DFT (PBEsol) run on calcium boride(111) slab (Pm-3m) finished: work function φ = 4.7 eV; vs measured: CaB6 (Pm-3m): work function = 2.86 eV (Richardson constant 2.6 A/cm2K2)
the study of doping limits (r2SCAN+rVV10, against HSE06's band edges) run on Cu2 S1 Se2 Sn1 (Cmc21) finished: n-type doping limit below the conduction band minimum = -0.21 eV, EF − EV at the p-type doping limit = -0.46 eV
r2SCAN meta-GGA run on Cu1 O1 Se1 Y1 (P4/nmm) finished: modulus of rigidity = 39 GPa, E = 103 GPa
HSE06 hybrid DFT run on Ac1 As1 (Fm-3m) finished: calculated smallest direct gap = 0.72 eV, calculated Eg (with SOC) = 0.27 eV, crystallographic density Dx = 7.55 g/cc
r2SCAN+rVV10 run on Ag3 Cs1 Te2 (C2/m), neutral vacancy on the Te sublattice, Te-rich chemical potentials finished: E_f = 1.9 eV
r2SCAN+rVV10 run on As1 Pr1 Te1 (Pnma) (remark: 4f moments left out) finished: magnetic moment = 0.0 Bohr magnetons per atom
the study of a defect in HSE06 (with r2SCAN's lattice and size correction) run on X2-lutetium orthosilicate, Nb substituting for Lu finished: depth of the defect donor level from the conduction band edge (HSE06 hybrid functional) = 2.12 eV, acceptor transition level of the defect above the valence band maximum (HSE06) = 5.90 eV, deepest defect level from the nearest band edge (HSE06) = 2.97 eV
HSE06 hybrid DFT run on Ga1 O3 Sc1 (P63cm) finished: calculated band gap = 5.0 eV
r2SCAN+rVV10 run on In16 Nb15 O48 W1 (P1) (remark: the magnetic order is undecided) finished: magnetic moment = 0.0 Bohr magnetons per atom
HSE06+D3 run on kesterite-type Ag2ZnGeSe4 finished: average volume per atom = 24 Å^3/atom
r2SCAN meta-GGA run on AgZr15O32 (P1) finished: magnetic moment = 0.0 Bohr magnetons per atom
r2SCAN meta-GGA run on Li3Nd3Te2O12 (Ia-3d), (110) surface finished: surface energy γ = 1.2 J/m^2